Simulation summary

ωB97X-D3(BJ) predicts that the ligand-exchange pathway from WF6 + Ga(CH3)3 to W(CH3)F5 + Ga(CH3)2F in the gas phase has a r_W–C (new bond in product 1) of 2.11 angstrom, a Mayer bond index for the W-C bond formed in the first product of 1.09, a partial atomic charge (Hirshfeld) on W in product 1 of 0.93 e, a length of the newly formed Ga–F bond in the second product of 1.78 angstrom, a Mayer's bond order for the new gallium-fluorine bond in the second-listed product of 0.93 and a q(Ga) (Hirshfeld, second product) of 0.59 e.